Relaxed structures from a DFT study of Ge on Al's site at the threading mixed (a+c) dislocation in AlN (P63mc)

They can include metastable forms and reference structures, such as a clean host or a free molecule. Learned potentials proposed many of the starting structures, and made any amorphous part.

The defect in the dipole's cell (Al335GeN336, charge +1), relaxed in r2SCAN:
672
Lattice="18.421 -18.8895 1.8583 18.7425 18.8895 -2.6399 0 0 9.9566" pbc="T T T"
N 16.704 11.743 -1.474
N 22.886 11.657 -1.548
Al 27.489 7.235 -1.41
N 19.822 11.678 -1.428
N 15.292 14.506 -1.377
Al 25.94 9.855 -1.272
N 18.46 14.412 -1.258
N 21.542 14.374 -1.288
Al 24.439 7.207 -1.076
Al 13.493 9.946 -1.146
Al 26.07 4.579 -1.042
Al 15.105 7.201 -0.993
Al 22.899 9.887 -0.991
Al 24.466 12.526 -1.023
N 20.377 17.097 -0.985
N 17.293 17.151 -0.982
Al 18.259 7.184 -0.87
Al 21.369 7.174 -0.896
Al 16.626 9.937 -0.932
Ge 19.785 9.896 -0.883
Al 15.125 12.665 -0.939
Al 27.892 2.031 -0.766
Al 16.833 4.508 -0.794
Al 19.959 4.507 -0.762
Al 23.04 4.515 -0.836
Al 18.266 12.616 -0.79
Al 21.426 12.586 -0.816
Al 34.483 0.986 -0.656
Al 31.402 1.25 -0.678
Al 24.85 1.848 -0.666
Al 18.683 1.812 -0.573
Al 21.773 1.814 -0.594
Al 16.938 15.339 -0.616
Al 20.057 15.291 -0.583
Al 29.574 -0.484 -0.515
Al 23.594 -0.882 -0.37
Al 26.665 -0.803 -0.374
N 31.869 4.677 -0.311
Al 18.891 18.014 -0.286
Al 25.463 -3.564 -0.094
Al 9.438 0.451 -0.073
Al 33.412 3.707 -0.102
N 30.395 -4.28 -0.008
N 7.098 4.416 -0.014
Al 28.652 -3.454 0.13
Al 6.547 0.779 0.051
Al 3.488 0.871 0.056
Al 27.194 -6.241 0.199
Al 13.179 -3.686 0.233
N 28.978 4.644 0.325
N 8.841 7.103 0.309
Al 5.429 3.54 0.386
N 10.379 4.27 0.484
N 27.436 7.251 0.469
N 10.413 9.922 0.468
Al 30.356 -6.122 0.557
N 8.712 -4.669 0.628
Al 8.62 3.434 0.604
N 25.892 9.881 0.612
Al 11.767 -6.375 0.705
Al 30.55 3.874 0.722
Al 7.197 6.21 0.704
N 11.97 7.119 0.659
N 7.166 -7.278 0.788
N 26.052 4.56 0.838
N 24.411 7.212 0.809
N 13.526 9.948 0.771
N 32.627 -1.587 0.894
Al 29.018 6.401 0.884
N 15.129 7.194 0.919
N 22.845 9.887 0.892
N 24.406 12.557 0.864
Al 10.257 -9.022 0.973
Al 10.27 -3.879 0.994
N 13.68 4.412 0.967
Al 10.363 6.124 1.048
N 18.271 7.211 1.024
N 21.363 7.202 0.99
Al 27.473 9.007 1.038
N 16.667 9.925 0.966
N 19.779 9.9 0.998
N 15.156 12.671 0.97
Al 32.213 -3.408 1.085
N 27.94 1.955 1.117
N 16.857 4.496 1.114
N 19.976 4.506 1.137
N 23.045 4.508 1.056
N 18.283 12.615 1.103
N 21.368 12.591 1.07
Al 8.744 -6.417 1.199
N 5.811 -4.576 1.162
N 34.494 1.032 1.25
N 31.425 1.385 1.218
N 24.875 1.823 1.233
Al 11.936 8.974 1.203
N 12.502 1.61 1.33
N 15.61 1.762 1.317
N 18.707 1.8 1.33
N 21.795 1.801 1.307
Al 25.986 6.345 1.31
N 20.009 15.315 1.316
N 16.904 15.355 1.289
N 29.552 -0.527 1.355
Al 27.624 3.744 1.391
Al 13.552 6.255 1.423
Al 24.416 8.983 1.375
Al 13.513 11.788 1.366
N 7.787 -1.97 1.495
N 20.531 -0.91 1.54
N 23.614 -0.902 1.529
N 26.674 -0.838 1.519
Al 12.158 3.437 1.542
Al 15.066 9.02 1.467
Al 22.914 11.655 1.546
N 4.715 -1.837 1.598
N 11.318 -1.334 1.632
N 14.355 -0.998 1.636
N 17.444 -0.921 1.573
Al 34.252 -0.799 1.591
Al 24.62 3.629 1.647
Al 16.706 6.307 1.605
Al 19.839 6.302 1.647
Al 22.936 6.298 1.552
Al 18.193 8.997 1.601
Al 21.357 8.973 1.574
Al 16.681 11.731 1.601
N 18.846 18.049 1.612
N 22.323 -14.387 1.709
N 19.205 -14.338 1.721
Al 7.38 -3.75 1.723
N 22.354 -3.62 1.744
Al 31.313 -0.508 1.746
Al 15.32 3.578 1.721
Al 19.824 11.716 1.665
Al 15.253 14.462 1.685
N 19.251 -3.617 1.76
N 25.489 -3.592 1.814
N 9.411 0.482 1.79
Al 18.451 3.607 1.782
Al 21.553 3.605 1.761
N 33.387 3.784 1.769
Al 18.43 14.402 1.819
Al 21.536 14.365 1.799
Al 18.831 -17.975 1.935
N 16.15 -14.269 1.877
N 20.934 -11.685 1.872
N 24.083 -11.734 1.934
N 22.554 -9.018 1.94
N 20.945 -6.318 1.882
N 24.073 -6.32 1.926
N 16.178 -3.637 1.866
N 6.556 0.817 1.941
Al 23.38 0.914 1.947
Al 26.481 0.995 1.885
Al 29.581 1.39 1.914
N 17.835 -11.644 1.969
N 19.433 -8.991 1.96
N 17.846 -6.31 1.963
Al 4.388 -3.64 1.975
N 28.678 -3.471 2.029
Al 14.129 0.83 2.011
N 3.506 0.896 1.954
Al 17.2 0.893 1.995
Al 20.288 0.901 1.982
Al 33.036 2.003 2.022
N 16.343 -8.98 2.129
N 25.701 -9.024 2.065
N 27.225 -6.257 2.109
N 13.153 -3.762 2.1
Al 17.273 17.124 2.094
Al 20.353 17.077 2.092
Al 20.729 -15.294 2.208
N 14.767 -11.608 2.242
N 14.779 -6.343 2.184
Al 19.024 -1.806 2.214
Al 22.111 -1.803 2.193
Al 25.204 -1.763 2.209
Al 28.298 -1.625 2.211
Al 11.172 0.52 2.176
Al 17.661 -15.256 2.287
Al 15.951 -1.828 2.285
Al 9.484 -1.487 2.33
Al 6.338 -1.017 2.274
Al 3.232 -0.921 2.328
N 5.453 3.573 2.294
Al 19.374 -12.579 2.447
Al 22.475 -12.614 2.424
N 13.266 -8.974 2.445
Al 20.823 -4.508 2.384
Al 23.945 -4.497 2.412
Al 12.9 -1.971 2.394
Al 20.986 -9.901 2.514
Al 19.41 -7.199 2.527
Al 22.513 -7.21 2.502
N 30.411 -6.13 2.479
Al 17.746 -4.508 2.456
N 8.637 3.437 2.494
N 30.413 3.706 2.492
Al 16.318 -12.535 2.636
Al 17.903 -9.878 2.617
Al 24.109 -9.927 2.561
Al 25.654 -7.192 2.611
N 11.714 -6.345 2.584
Al 27.124 -4.409 2.564
Al 8.19 1.593 2.648
N 7.228 6.227 2.614
N 11.724 -11.598 2.663
Al 16.347 -7.204 2.692
Al 14.721 -4.554 2.653
Al 5.107 1.744 2.652
Al 2.022 1.804 2.651
Al 27.249 -9.943 2.758
N 10.142 -3.665 2.765
Al 31.959 4.606 2.802
N 28.956 6.363 2.764
Al 14.841 -9.856 2.876
N 10.202 -8.997 2.854
Al 28.801 -7.115 2.873
N 27.42 8.982 2.921
Al 13.296 -12.484 3.033
Al 13.298 -7.21 3.008
N 32.166 -3.432 2.966
Al 7.1 4.377 3.049
N 10.422 6.127 2.97
N 8.685 -6.365 3.078
Al 11.704 -4.556 3.099
Al 30.425 -4.291 3.075
N 11.977 8.964 3.12
N 25.927 6.315 3.196
Al 11.789 -9.855 3.262
N 27.522 3.672 3.255
N 13.586 6.244 3.333
N 24.366 8.97 3.262
N 13.546 11.794 3.283
Al 10.264 -7.249 3.447
N 12.143 3.449 3.435
Al 29.092 4.618 3.442
N 22.887 6.284 3.445
Al 8.809 7.091 3.369
N 15.097 9.022 3.376
N 22.888 11.658 3.432
N 34.218 -0.765 3.483
N 24.552 3.592 3.538
N 16.712 6.303 3.509
N 19.816 6.296 3.544
N 18.222 9.016 3.491
N 21.307 8.987 3.456
Al 10.381 9.916 3.53
N 16.703 11.745 3.506
N 7.277 -3.668 3.589
N 31.293 -0.524 3.616
N 15.302 3.562 3.628
Al 10.42 4.297 3.568
Al 27.489 7.236 3.568
N 19.825 11.696 3.552
N 15.29 14.507 3.602
Al 8.834 -4.626 3.746
N 18.42 3.589 3.686
N 21.504 3.58 3.659
Al 11.947 7.127 3.72
Al 25.94 9.857 3.707
N 18.455 14.42 3.723
N 21.546 14.377 3.693
N 18.848 -17.949 3.836
N 23.33 0.878 3.849
N 26.431 0.951 3.788
N 29.535 1.33 3.804
Al 13.494 9.947 3.834
Al 7.221 -7.258 3.886
N 4.316 -3.604 3.866
N 14.103 0.797 3.907
N 17.166 0.863 3.895
N 20.244 0.872 3.883
N 33.023 2.051 3.902
Al 26.069 4.58 3.936
Al 24.437 7.209 3.9
Al 32.627 -1.649 3.966
Al 13.654 4.45 4.028
Al 15.107 7.203 3.983
Al 16.644 9.926 4.039
Al 22.88 9.877 3.98
Al 24.463 12.525 3.956
Al 15.128 12.664 4.04
N 20.376 17.098 3.994
N 17.292 17.154 3.997
N 20.747 -15.269 4.111
N 18.983 -1.837 4.114
N 22.073 -1.834 4.095
N 25.171 -1.801 4.111
N 28.259 -1.686 4.106
N 11.153 0.551 4.052
Al 23.039 4.516 4.143
Al 18.257 7.207 4.098
Al 21.368 7.196 4.073
Al 19.783 9.898 4.09
N 17.666 -15.226 4.182
N 15.91 -1.865 4.181
N 9.425 -1.384 4.233
N 6.278 -0.967 4.177
N 3.177 -0.881 4.228
Al 27.892 2.031 4.212
Al 16.834 4.51 4.185
Al 19.959 4.511 4.216
Al 18.286 12.609 4.178
Al 21.406 12.577 4.154
N 19.374 -12.559 4.344
N 22.489 -12.592 4.327
Al 5.83 -4.596 4.259
N 20.794 -4.529 4.285
N 23.93 -4.518 4.32
N 12.88 -2.026 4.273
Al 34.483 0.986 4.322
Al 31.402 1.25 4.3
Al 24.85 1.848 4.312
N 20.982 -9.892 4.414
N 19.385 -7.207 4.424
N 22.505 -7.216 4.406
N 17.703 -4.535 4.35
Al 12.503 1.672 4.4
Al 15.592 1.788 4.392
Al 18.684 1.813 4.406
Al 21.773 1.814 4.384
Al 16.936 15.34 4.364
Al 20.056 15.291 4.393
N 16.302 -12.511 4.522
N 17.881 -9.87 4.509
N 24.122 -9.922 4.469
N 25.666 -7.204 4.524
N 14.659 -4.589 4.537
N 27.125 -4.442 4.481
Al 29.574 -0.484 4.463
N 8.138 1.655 4.539
Al 17.363 -17.036 4.562
N 16.304 -7.216 4.581
Al 7.737 -2.043 4.593
Al 20.511 -0.895 4.617
Al 23.594 -0.882 4.608
Al 26.664 -0.803 4.604
N 1.978 1.843 4.551
N 5.065 1.789 4.551
N 27.28 -9.952 4.675
Al 4.688 -1.865 4.676
Al 11.29 -1.215 4.726
Al 14.341 -0.957 4.712
Al 17.427 -0.9 4.65
N 31.869 4.676 4.668
Al 18.89 18.014 4.692
Al 19.243 -14.37 4.803
Al 22.344 -14.414 4.783
N 14.801 -9.861 4.762
N 28.838 -7.133 4.792
Al 19.237 -3.6 4.839
Al 22.333 -3.602 4.818
N 13.25 -12.502 4.91
N 13.239 -7.237 4.892
Al 25.463 -3.564 4.885
Al 9.438 0.451 4.905
Al 33.412 3.706 4.877
Al 16.211 -14.308 4.97
Al 20.948 -11.697 4.95
Al 24.077 -11.745 5.002
Al 19.444 -8.989 5.041
Al 22.548 -9.015 5.014
Al 17.852 -6.297 5.047
Al 20.937 -6.305 4.96
Al 24.054 -6.305 4.999
N 11.618 -4.635 4.968
N 30.394 -4.28 4.97
Al 16.177 -3.612 4.951
Al 6.547 0.779 5.029
Al 3.488 0.87 5.034
N 7.097 4.416 4.965
Al 17.871 -11.658 5.055
N 11.739 -9.878 5.143
Al 25.679 -9.023 5.132
Al 28.652 -3.454 5.108
Al 16.372 -8.978 5.218
Al 27.194 -6.241 5.178
Al 13.18 -3.686 5.211
Al 14.824 -11.63 5.335
N 10.202 -7.28 5.326
Al 14.802 -6.323 5.278
N 28.979 4.644 5.303
N 8.841 7.103 5.287
Al 5.429 3.539 5.365
N 27.436 7.252 5.447
N 10.413 9.922 5.446
Al 13.312 -8.986 5.54
Al 30.356 -6.122 5.535
N 10.379 4.271 5.462
N 8.713 -4.668 5.607
Al 8.62 3.434 5.582
N 11.969 7.119 5.638
N 25.894 9.882 5.592
Al 11.768 -6.375 5.684
Al 30.55 3.873 5.7
Al 7.197 6.21 5.682
Al 11.788 -11.626 5.762
N 7.167 -7.276 5.766
N 26.052 4.561 5.816
N 24.412 7.213 5.787
N 13.525 9.948 5.751
N 24.407 12.559 5.843
N 32.626 -1.586 5.873
N 13.68 4.412 5.946
Al 29.018 6.401 5.861
N 15.128 7.195 5.896
N 16.665 9.926 5.948
N 22.847 9.89 5.873
N 15.155 12.673 5.95
Al 10.257 -9.022 5.951
Al 10.27 -3.878 5.973
N 23.045 4.509 6.036
Al 10.363 6.125 6.026
N 18.269 7.213 6.005
N 21.364 7.205 5.972
Al 27.473 9.007 6.016
N 19.778 9.906 5.99
N 5.812 -4.576 6.14
Al 32.212 -3.408 6.064
N 27.94 1.955 6.095
N 16.857 4.497 6.094
N 19.976 4.507 6.117
N 18.283 12.619 6.084
N 21.367 12.595 6.053
Al 8.744 -6.416 6.177
N 34.493 1.033 6.228
N 31.424 1.386 6.196
N 24.875 1.823 6.211
Al 11.936 8.974 6.181
N 29.552 -0.526 6.334
N 12.502 1.61 6.308
N 15.61 1.762 6.296
N 18.706 1.8 6.308
N 21.795 1.801 6.285
Al 25.986 6.346 6.287
Al 24.413 8.984 6.348
Al 13.513 11.788 6.344
N 20.008 15.318 6.294
N 16.903 15.357 6.27
Al 27.623 3.745 6.369
Al 13.552 6.256 6.4
Al 15.069 9.021 6.44
N 17.321 -16.996 6.46
N 7.787 -1.97 6.473
N 20.531 -0.91 6.519
N 23.614 -0.902 6.507
N 26.674 -0.838 6.498
Al 12.158 3.438 6.52
Al 22.934 6.302 6.525
Al 18.215 9.013 6.532
Al 21.334 8.99 6.505
Al 22.912 11.657 6.516
N 4.715 -1.836 6.577
N 11.318 -1.334 6.61
N 14.355 -0.998 6.614
N 17.444 -0.921 6.551
Al 34.251 -0.798 6.57
Al 24.62 3.629 6.624
Al 16.708 6.311 6.578
Al 19.839 6.305 6.616
Al 16.682 11.732 6.57
Al 19.823 11.694 6.595
N 18.846 18.05 6.59
N 22.323 -14.387 6.687
N 19.205 -14.338 6.699
Al 7.38 -3.75 6.702
N 19.251 -3.617 6.738
N 22.354 -3.62 6.723
Al 31.313 -0.507 6.724
Al 15.32 3.579 6.698
Al 21.553 3.606 6.737
N 33.387 3.784 6.747
Al 15.253 14.463 6.662
N 16.178 -3.637 6.844
N 25.489 -3.592 6.793
N 9.412 0.482 6.768
Al 18.451 3.608 6.759
Al 18.432 14.402 6.791
Al 21.535 14.365 6.771
Al 18.831 -17.976 6.913
N 16.15 -14.27 6.855
N 20.934 -11.685 6.85
N 24.083 -11.734 6.912
N 17.835 -11.644 6.947
N 19.433 -8.991 6.938
N 22.554 -9.018 6.918
N 17.846 -6.31 6.942
N 20.945 -6.318 6.86
N 24.073 -6.32 6.904
N 6.556 0.817 6.919
N 3.506 0.896 6.933
Al 23.38 0.914 6.925
Al 26.481 0.995 6.864
Al 29.58 1.39 6.893
N 25.701 -9.024 7.044
Al 4.387 -3.641 6.954
N 28.677 -3.471 7.007
Al 14.129 0.83 6.989
Al 17.2 0.893 6.973
Al 20.288 0.901 6.96
Al 33.036 2.004 7
N 16.343 -8.98 7.107
N 27.225 -6.257 7.088
N 13.153 -3.761 7.078
Al 17.273 17.125 7.071
Al 20.353 17.078 7.069
Al 20.73 -15.294 7.186
N 14.767 -11.609 7.22
N 14.779 -6.343 7.162
Al 19.024 -1.806 7.193
Al 22.111 -1.803 7.172
Al 25.204 -1.763 7.187
Al 28.298 -1.625 7.189
Al 11.172 0.52 7.154
Al 17.661 -15.256 7.265
Al 15.951 -1.828 7.263
Al 9.484 -1.487 7.309
Al 6.338 -1.017 7.253
Al 3.232 -0.921 7.306
N 5.453 3.573 7.272
Al 19.374 -12.579 7.426
Al 22.475 -12.615 7.403
N 13.266 -8.975 7.423
Al 17.746 -4.508 7.434
Al 20.823 -4.508 7.363
Al 23.945 -4.497 7.39
Al 12.9 -1.971 7.372
Al 20.986 -9.901 7.492
Al 24.109 -9.927 7.539
Al 19.41 -7.199 7.506
Al 22.513 -7.21 7.48
N 30.41 -6.13 7.458
Al 27.124 -4.408 7.542
N 8.637 3.437 7.472
N 30.413 3.707 7.471
Al 16.318 -12.535 7.614
N 11.724 -11.599 7.641
Al 17.903 -9.878 7.595
Al 25.654 -7.192 7.589
N 11.714 -6.345 7.563
Al 14.721 -4.554 7.631
Al 8.19 1.593 7.627
Al 5.107 1.745 7.63
Al 2.022 1.804 7.63
N 7.228 6.227 7.592
Al 27.249 -9.943 7.736
Al 16.347 -7.204 7.67
N 10.142 -3.664 7.744
N 28.956 6.363 7.742
N 10.203 -8.997 7.832
Al 31.959 4.606 7.78
Al 14.841 -9.856 7.854
Al 28.801 -7.115 7.851
N 32.166 -3.431 7.945
N 10.422 6.127 7.949
N 27.419 8.981 7.9
Al 13.296 -12.485 8.011
Al 13.298 -7.21 7.986
Al 7.1 4.377 8.027
N 8.685 -6.364 8.056
Al 11.704 -4.556 8.078
Al 30.425 -4.291 8.053
N 11.979 8.963 8.099
Al 11.79 -9.855 8.24
N 27.522 3.672 8.234
N 25.927 6.315 8.174
N 24.36 8.968 8.239
N 13.587 6.245 8.312
Al 8.809 7.091 8.347
N 13.547 11.793 8.261
Al 10.264 -7.249 8.425
N 12.143 3.449 8.413
Al 29.092 4.618 8.42
N 22.886 6.289 8.421
N 15.103 9.021 8.353
N 21.297 8.995 8.435
N 34.218 -0.764 8.462
N 24.552 3.593 8.516
Al 10.419 4.296 8.546
N 16.714 6.309 8.485
N 19.816 6.298 8.52
N 18.238 9.022 8.471
Al 10.382 9.916 8.508
N 7.278 -3.667 8.568
N 31.293 -0.523 8.595
N 15.302 3.563 8.605
N 21.505 3.582 8.637
Al 8.834 -4.626 8.724
N 18.419 3.59 8.663
Al 11.946 7.126 8.698
N 18.847 -17.948 8.815
N 4.317 -3.602 8.846
N 23.331 0.879 8.827
N 26.431 0.951 8.766
N 29.535 1.33 8.782
Al 7.221 -7.257 8.864
Al 32.627 -1.648 8.944
N 14.103 0.798 8.885
N 17.165 0.863 8.873
N 20.244 0.872 8.861
N 33.023 2.052 8.881
N 11.153 0.551 9.03
Al 13.653 4.45 9.007
N 20.747 -15.269 9.089
N 18.983 -1.837 9.092
N 22.073 -1.834 9.073
N 25.171 -1.801 9.089
N 28.259 -1.686 9.085
N 17.666 -15.226 9.16
Al 5.83 -4.595 9.237
N 15.91 -1.865 9.159
N 9.425 -1.384 9.211
N 6.278 -0.966 9.155
N 3.177 -0.88 9.206
N 19.374 -12.559 9.322
N 22.489 -12.592 9.305
N 17.703 -4.535 9.328
N 20.794 -4.529 9.263
N 23.93 -4.518 9.298
N 12.88 -2.025 9.252
N 20.982 -9.892 9.392
N 24.122 -9.922 9.447
N 19.385 -7.207 9.402
N 22.506 -7.216 9.384
Al 12.503 1.672 9.379
Al 15.592 1.788 9.37
Al 17.363 -17.035 9.541
N 16.302 -12.511 9.5
N 17.881 -9.87 9.488
N 25.666 -7.204 9.503
N 14.659 -4.589 9.515
N 27.125 -4.442 9.459
N 8.138 1.655 9.518
N 1.978 1.844 9.529
N 5.065 1.789 9.53
N 16.304 -7.216 9.559
Al 7.737 -2.042 9.572
Al 17.427 -0.9 9.628
Al 20.511 -0.895 9.596
N 27.281 -9.952 9.653
N 14.801 -9.861 9.74
Al 4.688 -1.864 9.654
Al 11.29 -1.215 9.705
Al 14.341 -0.957 9.69
Al 19.243 -14.37 9.782
Al 22.344 -14.414 9.761
N 28.839 -7.133 9.77
Al 19.237 -3.6 9.817
Al 22.333 -3.602 9.796
Al 16.211 -14.308 9.948
N 13.25 -12.502 9.889
Al 20.948 -11.697 9.928
N 13.239 -7.237 9.87
Al 20.938 -6.305 9.938
N 11.618 -4.635 9.946
Al 16.177 -3.612 9.929
Al 17.871 -11.658 10.034
Al 24.077 -11.745 9.981
Al 19.444 -8.989 10.02
Al 22.548 -9.015 9.992
Al 17.852 -6.297 10.025
Al 24.054 -6.305 9.977
N 11.739 -9.878 10.121
Al 25.679 -9.023 10.111
Al 16.372 -8.978 10.196
Al 14.824 -11.63 10.313
N 10.201 -7.281 10.304
Al 14.802 -6.323 10.256
Al 13.312 -8.986 10.518
Al 11.788 -11.626 10.74
N 17.321 -16.995 11.438
